We ran ωB97M-V//r2SCAN+rVV10 on the reaction Ti* + 4 F* + H(Me2amd)(g) → Ti vacancy + TiF3(Me2amd)(g) + HF(g) (Me2amd = N,N'-dimethylacetamidinate) at a top Ti atom (originally bonded to 4 O and 2 F) on fluorinated anatase TiO₂(101) carrying 10.3 F/nm² (1.16 nm² surface cell) (remark: r2SCAN+rVV10 missed its lab check on which materials etch) and found that its overall reaction energy per atom removed is 3.97 eV.
When P incorporated on the Se sublattice adjacent to a Se vacancy in 2H-WSe₂ (2H polytype, at the measured lattice, charge -1, C1 symmetry, local vibrational mode: the highest of 3) is calculated with r2SCAN, the harmonic wavenumber is 379 cm-1.
We ran HSE06 on Al incorporated on the Ge sublattice adjacent to N incorporated on the O sublattice in rutile GeO₂ [P4₂/mnm] (charge +1, spin 1/2, about C1 symmetry, nucleus: Ge with 6 O at 1.82 to 2.03 Å, 2.78 Å from the atom with the most spin) (remark: this charge is never the stable one; the isotropic part lacks core polarization) and found that its isotropic ⁷³Ge hyperfine coupling a is -7.33 MHz and its axial ⁷³Ge hyperfine coupling b (A∥ = a + 2b) is -0.87 MHz.
We ran LAK on r2SCAN geometries on a Ga atom (neighbours O at 1.87, 1.87 and 1.87 Å; H at 1.52 Å; nearest metal Ga at 2.94 Å; 1.52 Å from the defect) at an O vacancy holding one H (charge -1; as H on metal; the missing O was bonded to 3 Ga; nearest metals Ga at 1.6 Å, Ga at 1.9 Å, Ga at 2.1 Å, Ga at 3.2 Å and Ga at 3.4 Å) in amorphous Ga₂O₃ (a-Ga₂O₃) (remark: such values missed their lab check; a learned potential made the glass; metals trap two of the electrons) and found that its quadrupole coupling C_Q of ⁷¹Ga is -31.7 MHz and its field-gradient asymmetry η is 0.79.
We ran r2SCAN on an O atom (of a hydroxyl; neighbours Zn at 2.07 Å (which has 5 O), Zn at 2.07 Å (5 O), Zn at 2.11 Å (4 O); H at 0.969 Å; 0.97 Å from the defect) at interstitial H (charge -1; as a hydroxyl; nearest metals Zn at 2.4 Å, Zn at 2.5 Å, Zn at 2.6 Å, Zn at 2.6 Å and Zn at 2.8 Å) in amorphous gallium zinc oxide with an atomic Ga:Zn ratio of 1:5 (remark: such values missed their lab check; a learned potential made the glass; it may ionize in a larger cell; metals trap two of the electrons, and in HSE06 such forms are almost never as stable as charge +1; includes a lasting rearrangement of the glass) and found that its quadrupole coupling C_Q of ¹⁷O is -6.07 MHz and its field-gradient asymmetry η is 0.37.
We ran PBEsol on HSE06 geometries on P incorporated on the Si sublattice adjacent to a Zr vacancy in ZrSiO₄ [I4₁/amd] (charge 0, spin 1/2, about C1 symmetry, nucleus: Si with 4 O at 1.60 to 1.70 Å, 1.7 Å from the atom with the most spin) (remark: this charge is never the stable one; the isotropic part lacks core polarization) and found that its isotropic ²⁹Si hyperfine coupling a is 29.0 MHz and its axial ²⁹Si hyperfine coupling b (A∥ = a + 2b) is -0.70 MHz.
We ran DD-r2SCAN on vanadium incorporated on the Si sublattice in 4H-SiC [P6₃mc] (most stable geometry for each charge state) (remark: not checked against measurements) and found that its lowest principal value of the elastic dipole (positive if it expands the crystal) (charge +1, Fermi level at the valence band top) is -0.5 eV, its middle principal value of the elastic dipole (positive if it expands the crystal) (charge +1, Fermi level at the valence band top) is 4.7 eV and its highest principal value of the elastic dipole (positive if it expands the crystal) (charge +1, Fermi level at the valence band top) is 4.7 eV.
We ran rev-vdW-DF2 on B atom adsorbed on Rh(211) at a B precoverage of 11.2 nm⁻² (surface cell area 1.78 nm²) (remark: this method missed its lab check on clean surfaces; the clean surface's cell may differ in width) and found that its change in adsorption energy from the clean surface (positive if weaker) is 0.85 eV.